ωB97M-V//r2SCAN+rVV10 predicts that the reaction Hf(CH3CN)2* + 4 F* → Hf vacancy + HfF4(CH3CN)2(g) at a top Hf atom (originally bonded to already come out onto the surface, 6.3 Å from its site, and has 6 F) on fluorinated monoclinic HfO₂(1̄11) surface at a F coverage of 18.3 nm⁻² (1.31 nm² supercell with the surface rebuilt) (remark: not checked against measurements; the surface has many rebuilt forms, and lower ones may exist; the surface is metastable, as it has a lower form) has a desorption energy of the etch product of 4.54 eV.